crystal	symmetry	case	method	remark	result
chalcopyrite LiInTe2	-	+1.6% biaxial strain in the (110) plane	PBEsol+D3(BJ)	-	volume 31 Å³ per atom
CuPN2	I-42d	-3.6% uniaxial strain along [001]	DFT-PBEsol	without LO-TO splitting	maximum zone-center phonon frequency (no LO-TO splitting) 997 1/cm
Ti6Si2As	P-62m, hexagonal	-	OFR2	-	N(E) within ~0.2 eV of EF 0.400 states/eV per atom
Na4ZnAs2	R-3m, rhombohedral	-1.6% biaxial strain in the (0001) plane	AK13	-	calculated direct band gap 2.806 eV